Within PBEsol on HSE06 geometries, S on Si's site in 4H-SiC (P63mc) (4H polytype, charge -1, spin 1/2, on the quasi-cubic site of Si, about Cs symmetry) is found to have a combined contribution of all carbon atoms to the net spin magnetisation of 0.60 electrons, a combined contribution of all sulfur atoms to the net spin magnetisation of 0.15 electrons and a combined contribution of all silicon atoms to the net spin magnetisation of 0.25 electrons.